First-principles data

| crystal | space group | case | theory | result |
|---|---|---|---|---|
| Zn₄Cd₆SeSTe₈ | P1 | under biaxial strain of +1% in the (001) plane | r²SCAN | distance from sulfur to the furthest atom in its first coordination sphere 2.609 Å; ε<sub>zz</sub> (z normal to the (001) plane) -1.092 % |
| C<sub>4</sub>N<sub>5</sub>S<sub>3</sub> | P-1, No. 2 | at 4 GPa | r²SCAN+D3(BJ) | distance from sulfur to the furthest atom in its first coordination sphere 1.717 Å; dilatation ΔV/V -13.48 % |